formula & space group & case & method & remark & result \\
\hline
Fe$_{11}$Si$_{5}$ & Pm-3m & substitutional Bi on the Si site (BiSi) (site 3 of 3), dopant: Bi, 20% & PBEsol & - & mean distance from the doped site to its 8 nearest neighbours 2.534 Å; change in volume per atom 7.710 % \\
full-Heusler Co$_{2}$FeGe & - & substitutional Mg on the Co site (MgCo), dopant: Mg, 25% & PBEsol & - & mean distance from the doped site to its 8 nearest neighbours 2.617 Å; change in volume per atom 5.909 % \\
PtRh$_{2}$Sc$_{3}$ & P4/mmm & substitutional Ti on the Sc site (TiSc) (next to 4 Pt and 4 Rh), dopant: Ti, 16.7% & r2SCAN & - & mean distance from the doped site to its 8 nearest neighbours 2.749 Å; change in volume per atom -1.804 % \\
tetragonal perovskite strontium hafnium oxide & - & substitutional Cd on the Sr site (CdSr), 1 out of 8 & r2SCAN & doubtful: the cell's symmetry or starting geometry may have kept it from a lower structure & mean distance from the doped site to its 8 nearest neighbours 2.725 Å \\
ZrS$_{3}$ (zirconium trisulphide) & P2$_{1}$/m & substitutional Ag on the Zr site (AgZr), 1 out of 8 & rVV10 & - & mean distance from the doped site to its 8 nearest neighbours 2.822 Å; change in volume per atom 1.968 % \\
La2Cu2O5 & P42/m & Hf substituting for La, 1 in 8 & r2SCAN & doubtful: a label or description may not fit the structure that was computed & mean distance from the doped site to its 8 nearest neighbours 2.353 Å \\
c-trizirconium tetranitride & - & substitutional Cu on the Zr site (CuZr), dopant: Cu, 16.7% & r2SCAN & - & mean distance from the doped site to its 8 nearest neighbours 2.378 Å; change in volume per atom -1.585 % \\